Calculations on orthorhombic Sc6NbAl5 [Immm] with DFT-r2SCAN yield a shortest Sc–Al bond length of 2.86 angstrom and a shortest Sc–Nb bond length of 2.94 angstrom. With r2SCAN shifted to the HSE06 gap, we obtain for monoclinic Pb2Mg(BO3)2 [C2/m] a n∞ of 2.11, an electronic part of the relative permittivity (εel) of 4.47, a 589 nm refractive index of 2.18, an optical birefringence (λ → ∞) of 0.145, a birefringence at 589 nm of 0.167 and a constringence of 23.